Calculated properties

PET-OMAD-S (machine-learned potential) predicts that MgRuPdIn (F-43m) has a volume of 15.8 Å³/atom. PBEsol gives Zr₅Zn (P4/mmm) a density of states within about 0.2 eV of the Fermi level of 1.211 states/eV per atom, a Drude plasma energy (mean over directions) of 4.108 eV, a Drude plasma energy (in the basal plane) of 4.597 eV, a resistivity times mean free path, ρλ (mean over directions) of 11.27 10⁻¹⁶ Ω m², a resistivity times mean free path, ρλ (in the basal plane) of 8.820 10⁻¹⁶ Ω m² and a resistivity times mean free path, ρλ (along c) of 25.28 10⁻¹⁶ Ω m².